Simulation summary

a collision-limit estimate on PBE0-D3(BJ) with Lindemann falloff gives the gas-phase reaction Si3H8 → SiH3SiH2 + SiH3 (remark: not checked against measurements) an upper bound on the rate constant as log10(k/s⁻¹), 300 °C, 100 Pa N2 of -9.1.